Calculated properties

compound	case	theory	remark	ideal coercive field from the steepest point of the switching energy profile, forward [MV/cm]	intrinsic coercive field from max. dE/dP along the path, backward switching [MV/cm]
Pca2_1 Hf0.5Zr0.5O2:(Y,Ce) with 12.5% Y and 6.25% Ce on the cation sublattice and 3.12% charge-compensating V_O on the O sublattice	cell relaxed to zero stress, single Hf13Zr13Y4Ce2O62 SQS, all units switched together through Pbcm, oxygen penetrating the cation planes	r2SCAN meta-GGA	the same calculation in r2SCAN+rVV10 missed its lab check; the polar phase is strongly distorted; a more distorted form of the stress-free polar phase is lower; real films switch at far lower fields	28.2	21.4
polar Pca2₁ Hf0.5Zr0.5O2 with cation-site fractions of 6.25% La and 6.25% Ta	zero stress, single Hf14Zr14La2Ta2O64 SQS, homogeneous polarization switching via the tetragonal phase	r2SCAN meta-GGA	the same calculation in r2SCAN+rVV10 missed its lab check; real films switch at far lower fields	9.0	11.5
wurtzite-structure ZnO with 16.7% of its cation sites occupied by Mg	(0001)-oriented film at +3% epitaxial strain, biaxial, one Zn40Mg8O48 special quasirandom structure, uniform switching through the hexagonal layered (h-BN-type) phase	r²SCAN+rVV10	this method missed its lab check; real films switch at far lower fields	12.0	12.0
polar Pca2₁ HfO2 with cation-site fractions of 12.5% Sc and 12.5% Ta	σ = 0, one Hf24Sc4Ta4O64 SQS supercell, coherent polarization reversal with polar/spacer layer exchange	DFT-LDA	the same calculation in r2SCAN+rVV10 missed its lab check; real films switch at far lower fields	19.2	18.4
wurtzite-structure GaN with 16.7% of its cation sites occupied by B	(0001)-oriented film at -2% epitaxial strain, biaxial, one Ga40B8N48 special quasirandom structure, uniform switching through the hexagonal layered (h-BN-type) phase	DFT-LDA	the same calculation in r2SCAN+rVV10 missed its lab check; real films switch at far lower fields	49.3	47.6
ZrO2:(Ta,N) in the polar Pca2₁ phase, 3.12% cation-site Ta and 1.56% anion-site N	cell relaxed to zero stress, single Zr31TaO63N SQS, all units switched together through Pbcm, oxygen penetrating the cation planes	GGA-PBEsol	the same calculation in r2SCAN+rVV10 missed its lab check; real films switch at far lower fields	14.7	14.6
vacancy-compensated Co-doped Pca2₁ Hf0.5Zr0.5O2, Co on 3.12% of cation sites and vacancies on 1.56% of O sites	zero stress, single Zr16Hf15CoO63 SQS, homogeneous polarization switching via the tetragonal phase	r2SCAN meta-GGA	the same calculation in r2SCAN+rVV10 missed its lab check; real films switch at far lower fields	11.3	10.3
Ti-alloyed polar Pca2₁ HfO2 with Ti on 6.25% of cation sites	(111) film with εxx = εyy = +1% in the film plane, one Hf30Ti2O64 SQS supercell, homogeneous reversal via space group Pbcm, O atoms traversing the cation planes	r²SCAN+rVV10	this method missed its lab check; real films switch at far lower fields	16.5	17.3
vacancy-compensated Ca-doped Pca2₁ ZrO2, Ca on 3.12% of cation sites and vacancies on 1.56% of O sites	film orientation (001), biaxial strain -3%, one Zr31CaO63 SQS, switching path: uniform, polar ↔ spacer layer swap	GGA-PBEsol	the same calculation in r2SCAN+rVV10 missed its lab check; real films switch at far lower fields	10.3	7.2
polar orthorhombic (Pca21) HfO2 with Mn on 6.25% of the cation sites and compensating vacancies on 3.12% of the O sites	stress-free, one quasi-random Hf30Mn2O62 cell, uniform polarization reversal with the polar and spacer layers swapping roles	GGA-PBEsol	the same calculation in r2SCAN+rVV10 missed its lab check; real films switch at far lower fields	14.0	8.9
vacancy-compensated Ca-doped Pca2₁ HfO2, Ca on 3.12% of cation sites and vacancies on 1.56% of O sites	(001) film with εxx = εyy = +2% in the film plane, one Hf31CaO63 SQS supercell, homogeneous reversal via space group Pbcm, O atoms traversing the cation planes	r²SCAN+rVV10	this method missed its lab check; real films switch at far lower fields	17.5	17.5
C-alloyed polar Pca2₁ ZrO2 with C on 3.12% of cation sites	σ = 0, one Zr31CO64 SQS supercell, coherent polarization reversal with polar/spacer layer exchange	DFT-LDA	the same calculation in r2SCAN+rVV10 missed its lab check; real films switch at far lower fields	10.5	4.5
wurtzite GaN with compensating vacancies on 2.08% of the cation sites and compensating vacancies on 2.08% of the N sites	stress-free, Ga47N47 cell, uniform polarization reversal through the layered hexagonal structure	r2SCAN meta-GGA	the same calculation in r2SCAN+rVV10 missed its lab check; real films switch at far lower fields	39.7	39.7
Ti-alloyed polar Pca2₁ Hf0.5Zr0.5O2 with Ti on 6.25% of cation sites	(111) film with εxx = εyy = 0% in the film plane, one Hf15Zr15Ti2O64 SQS supercell, homogeneous reversal via space group Pbcm, O atoms traversing the cation planes	r2SCAN meta-GGA	the same calculation in r2SCAN+rVV10 missed its lab check; real films switch at far lower fields	15.1	15.7
polar Pca2₁ ZrO2 with cation-site fractions of 3.12% Sc and 3.12% Ta	σ = 0, one Zr30ScTaO64 SQS supercell, coherent polarization reversal with polar/spacer layer exchange	r2SCAN meta-GGA	the same calculation in r2SCAN+rVV10 missed its lab check; another path to the same state is lower; real films switch at far lower fields	12.2	12.1
vacancy-compensated Sr-doped Pca2₁ HfO2, Sr on 3.12% of cation sites and vacancies on 1.56% of O sites	σ = 0, one Hf31SrO63 SQS supercell, coherent polarization reversal with polar/spacer layer exchange	r2SCAN meta-GGA	the same calculation in r2SCAN+rVV10 missed its lab check; another path to the same state is lower; real films switch at far lower fields	15.2	12.6
polar Pca2₁ HfO2 with cation-site fractions of 3.12% Y and 3.12% Nb	cell relaxed to zero stress, single Hf30YNbO64 SQS, all units switched together through Pbcm, oxygen penetrating the cation planes	DFT-LDA	the same calculation in r2SCAN+rVV10 missed its lab check; real films switch at far lower fields	19.5	21.3
Be,O-codoped wurtzite Al0.67Sc0.33N with 4.17% of the cation sites occupied by Be and 4.17% of the anion sites by O	fully relaxed, one Al30Sc16Be2N46O2 SQS, uniform switching through the layered hexagonal (P6_3/mmc) structure	DFT-LDA	the same calculation in r2SCAN+rVV10 missed its lab check; real films switch at far lower fields	7.8	8.6
Pca2_1 Hf0.5Zr0.5O2:(Gd,Sc) with 6.25% Gd and 6.25% Sc on the cation sublattice and 3.12% charge-compensating V_O on the O sublattice	σ = 0, one Hf14Zr14Gd2Sc2O62 SQS supercell, coherent polarization reversal with polar/spacer layer exchange	GGA-PBEsol	the same calculation in r2SCAN+rVV10 missed its lab check; the polar phase is strongly distorted; real films switch at far lower fields	5.6	1.0
Ge-alloyed polar Pca2₁ Hf0.5Zr0.5O2 with Ge on 6.25% of cation sites	biaxially strained (-2%) (111) film, single Hf15Zr15Ge2O64 SQS, coherent polarization reversal through the tetragonal structure	GGA-PBEsol	the same calculation in r2SCAN+rVV10 missed its lab check; the tetragonal structure is distorted; real films switch at far lower fields	12.1	8.3
Ce-alloyed polar Pca2₁ HfO2 with Ce on 6.25% of cation sites	film orientation (001), biaxial strain -1%, one Hf30Ce2O64 SQS, switching path: uniform, polar ↔ spacer layer swap	r²SCAN+rVV10	this method missed its lab check; real films switch at far lower fields	17.3	17.4
wurtzite AlN with 16.7% Mg and 8.33% Ta on the cation sublattice	(0001)-oriented film at +3% epitaxial strain, biaxial, one Al36Mg8Ta4N48 special quasirandom structure, uniform switching through the hexagonal layered (h-BN-type) phase	r²SCAN+rVV10	this method missed its lab check; real films switch at far lower fields	14.9	13.4
ZrO2:Si in the polar orthorhombic phase at 6.25% cation substitution, the dopants filling adjacent (010) cation planes in turn	Pbcm-mediated uniform switching, O displaced through the metal planes, Zr30Si2O64 supercell, no external stress	r²SCAN+rVV10	this method missed its lab check; real films switch at far lower fields	21.9	21.9
polar orthorhombic (Pca21) ZrO2	stress-free, uniform polarization reversal with the polar and spacer layers swapping roles	r²SCAN+rVV10	this method missed its lab check; another path to the same state is lower; real films switch at far lower fields	16.9	17.0
wurtzite-type GaN substituted with magnesium on 6.25% of the cation sites and compensating nitrogen vacancies on 2.08% of the nitrogen sites	fully relaxed, one Ga45Mg3N47 SQS, uniform switching through the layered hexagonal (P6_3/mmc) structure	DFT-LDA	the same calculation in r2SCAN+rVV10 missed its lab check; real films switch at far lower fields	40.9	42.3
wurtzite-type Al0.75Sc0.25N substituted with zinc on 6.25% of the cation sites and compensating nitrogen vacancies on 2.08% of the nitrogen sites	fully relaxed, one Al33Sc12Zn3N47 SQS, uniform switching through the layered hexagonal (P6_3/mmc) structure	r2SCAN meta-GGA	the same calculation in r2SCAN+rVV10 missed its lab check; real films switch at far lower fields	18.6	17.8
ZrO2 in the polar orthorhombic Pca2_1 structure doped with Ge at 6.25% of cation sites and containing uncompensated O vacancies at 3.12% of O sites	cell relaxed to zero stress, single Zr30Ge2O62 SQS, all units switched together through Pbcm, oxygen penetrating the cation planes	DFT-LDA	the same calculation in r2SCAN+rVV10 missed its lab check; real films switch at far lower fields	12.9	13.0
vacancy-compensated Fe-doped Pca2₁ HfO2, Fe on 12.5% of cation sites and vacancies on 3.12% of O sites	zero stress, single Hf28Fe4O62 SQS, homogeneous polarization switching via the tetragonal phase	DFT-LDA	the same calculation in r2SCAN+rVV10 missed its lab check; real films switch at far lower fields	14.9	6.4
ZrO2 in the polar orthorhombic Pca2_1 structure doped with Ge at 3.12% of cation sites and containing uncompensated O vacancies at 3.12% of O sites	σ = 0, one Zr31GeO62 SQS supercell, coherent polarization reversal with polar/spacer layer exchange	r²SCAN+rVV10	this method missed its lab check; real films switch at far lower fields	8.5	6.2
wurtzite-structure AlN with 8.33% of its cation sites occupied by Lu	(0001)-oriented film at -3% epitaxial strain, biaxial, one Al44Lu4N48 special quasirandom structure, uniform switching through the hexagonal layered (h-BN-type) phase	r2SCAN meta-GGA	the same calculation in r2SCAN+rVV10 missed its lab check; real films switch at far lower fields	51.5	51.5
polar orthorhombic HfO2 (space group Pca2₁)	coherent (nucleation-free) switching with polar-spacer role reversal, (011) film, -3% biaxial strain	r2SCAN meta-GGA	the same calculation in r2SCAN+rVV10 missed its lab check; real films switch at far lower fields	17.3	17.3
polar orthorhombic (Pca21) Hf0.5Zr0.5O2 with Ga on 6.25% of the cation sites and compensating vacancies on 1.56% of the O sites	(001) film at -1% biaxial strain, one quasi-random Hf15Zr15Ga2O63 cell, uniform polarization reversal with oxygen crossing the cation planes, through Pbcm	r²SCAN+rVV10	this method missed its lab check; real films switch at far lower fields	15.6	13.6